Calculated properties

We ran r2SCAN + one-dimensional multiphonon theory with HSE06 coupling on Mo_i in monoclinic HfO2 in P2_1/c (net magnetization 0 μB (q = 0), 1 μB (q = -1), metastable geometry for q = 0) (remark: a lower electronic state was found; such values missed their lab check badly, and real capture can be far faster) and found that its direct multiphonon capture cross-section at 300 K (electron capture at charge 0) is 1.3e-16 cm².
When Ti6Si2B in P-62m (r2SCAN lattice parameters and atomic positions) is calculated with HSE06 + Boltzmann transport with a constant mean free path (remark: the same calculation in r2SCAN missed its lab check; so anisotropic that a polycrystal's value can lie far from the mean), the ordinary weak-field Hall coefficient at 295 K (negative if electron-like) (field along a) is 1.95 ×10⁻¹⁰ m³/C, the ordinary weak-field Hall coefficient at 295 K (negative if electron-like) (field along c) is 11.8 ×10⁻¹⁰ m³/C and the ordinary weak-field Hall coefficient at 295 K (negative if electron-like) (averaged over directions) is 5.22 ×10⁻¹⁰ m³/C.
When substitutional Si on the Al sublattice at an anti-phase boundary on (111) in Al3Sc in Pm-3m (1/2[1-10] translation across the fault plane) is calculated with r2SCAN (VASP) (remark: not checked against measurements), the segregation energy (on the site nearest the fault plane, negative if bound) is -0.143 eV and the change in the fault energy per 1% of sites (of the Al sites, estimated for a dilute random solution) is -6.3 mJ/m².
When an In atom (bonded to 6 O at 2.06 to 2.33 Å) in amorphous InGaZnO4 generated with a cooling rate of 3 K/ps (quenched sample no. 4, free of defects) is calculated with r2SCAN with semicore states (remark: such values missed their lab check, which had only other elements; a learned potential made the glass; the sign means little, as η is near 1), the quadrupole coupling C_Q of ¹¹⁵In is -239 MHz.
We ran B2GP-PLYP-D3(BJ)//ωB97X-D3(BJ) on the SO⁺ + Br + 2e⁻ channel in electron ionization of gaseous SOBr (remark: not checked against measurements) and found that its thermochemical threshold energy at 0 K is 12.01 eV.
When V_Si-V_N in beta-Si3N4 (charge 0, spin 1/2, on the N site with 3 Si at a mean 1.73 Å, about Cs symmetry, nucleus: Si with 4 N at 1.71 to 1.75 Å, 1.71 Å from the atom with the most spin, mean of 2 alike) is calculated with PBEsol on HSE06 geometries, the net spin on the atom (in its Voronoi cell) is 0.005 electrons.
We ran rev-vdW-DF2 on Rh(CO)4 on the (111) surface of rhodium (remark: a ligand is bound by another atom than usual) and found that its net Bader charge on the adsorbate is -0.49 e, its work function change on adsorption (one adsorbate per 1.01 nm²) is 0.46 eV and its highest harmonic wavenumber of the adsorbate is 2041 cm-1.
We ran r2SCAN meta-GGA on cleavage along the (010) plane of NiSi in Pnma (MnP prototype, lattice parameters b < a < c, cut across a 1.67 Å interplanar gap, each side ending in Ni and Si) and found that its rigid separation energy (at a rigid opening of 1.4 Å) is 3.289 J/m², its rigid separation energy (at a rigid opening of 1.9 Å) is 3.834 J/m², its rigid separation energy (at a rigid opening of 2.6 Å) is 4.132 J/m², its rigid separation energy (at a rigid opening of 3.6 Å) is 4.244 J/m² and its rigid separation energy (rigidly separated, far apart) is 4.284 J/m².
We ran HSE06 on r2SCAN geometries on an excess Cu atom in non-crystalline GeSe (total cell charge 0, mean over cells of the lowest-energy site) (remark: not checked against measurements; a learned potential made the glass; charge or spin leaves the guest in some cells) and found that its solution energy (against a free Cu atom) is -2.88 eV.
We ran r2SCAN+rVV10//rev-vdW-DF2 on MoOCl4 adsorbed on the Mo(110) surface precovered with 5.3 × 10^14 NH/cm² (surface cell area 1.12 nm²) (remark: the same calculation in rev-vdW-DF2 missed its lab check on clean surfaces; the layer rearranges into a higher form than its reference, and a lower one may exist; a pose with a barely broken bond is lower; an adsorbed state may be short-lived; it may split as it lands) and found that its adsorption energy (negative if bound) is -6.37 eV and its change in adsorption energy from the clean surface (positive if weaker) is 0.42 eV.
When S_N in GaN (defect charge +1, concentration 1e20 cm⁻³, carrier-phonon scattering not included) is calculated with r2SCAN + T-matrix and Boltzmann transport (remark: this method missed its lab check on dopants that give free carriers; the defect's scattering is probably a little low), the lattice thermal conductivity at 300 K (perpendicular to c) is 161 W/(m K) and the lattice thermal conductivity at 300 K (along c) is 162 W/(m K).
When t-ZrO2:Y (P42/nmc) with 6.25% Y on the cation sublattice and 1.56% charge-compensating V_O on the O sublattice (zero external stress, random alloy modelled by one Zr30Y2O63 SQS) is calculated with r2SCAN+rVV10, the density is 6.041 g/cm³ and the effective polar phonon frequency is 227 cm-1.
When the reaction Si-O + NH3 → Si-NH2 + H-O of one molecule with one Si-O bond in porous organosilica glass (SiCOH) with Me/Si = 2/3 (simulation cell: Si27C18O45H54) (encounter complex before reaction at one bond chosen for a low-lying saddle point, originally 1.64 Å long, with target Si attached to 3 O and 1 C and departing O to 2 Si at 128° relative to the bond) is calculated with r2SCAN+rVV10 (remark: the glass is a bond-switching model), the Bader charge of the attacked Si is 3.14 e, the Bader charge of the leaving O is -1.64 e, the Bader charge of the molecule's N is -1.20 e and the Bader charge of the transferred H is 0.40 e.
We ran HSE06 ΔSCF on r2SCAN+rVV10 geometries on a C atom (in C10H18HfNO; bonded to 3 H and N; one of 2 alike) of the adsorbed product of the step O-Hf(C5H5)(NMe2)2* + iPrOH → O-Hf(C5H5)(NMe2)(OiPr)* + HNMe2 (earlier: HfCp(NMe2)3 binds at O-H and loses NMe2 as HNMe2) on SiO2(101) (α-cristobalite, single SiOH: 4.9 nm⁻²) (coverage 0.61 × 10¹⁴ cm⁻²) (remark: not checked against measurements; the product may have lower forms) and found that its core-level C 1s binding-energy shift (relative to C bonded to 3 H and N in gaseous HfCp(NMe2)3) is 0.11 eV.
When the decomposition of chemisorbed or physisorbed C2H5 to surface-bound CH3CH and H on Co/Si-terminated CoSi2(110) is calculated with harmonic transition-state theory on rev-vdW-DF2 (remark: this method missed its lab check on barriers), the log10 of the forward rate constant in s⁻¹ (200 °C) is 8.3, the log10 of the forward rate constant in s⁻¹ (300 °C) is 9.1, the log10 of the forward rate constant in s⁻¹ (400 °C) is 9.6 and the log10 of the backward rate constant in s⁻¹ (300 °C, per site at unit coverages) is 8.1.
When an O atom (bonded to 1 In and 3 Zn; 3.15 Å from the defect) at an O vacancy (charge +2; the missing O was bonded to 1 In and 3 Zn; nearest metals In at 2.3 Å, Zn at 2.4 Å, Zn at 2.5 Å, Zn at 2.7 Å and Zn at 3.3 Å) in amorphous In-Zn oxide (In:Zn = 1:2) is calculated with LAK on r2SCAN geometries (remark: such values missed their lab check; a learned potential made the glass), the quadrupole coupling C_Q of ¹⁷O is -1.82 MHz.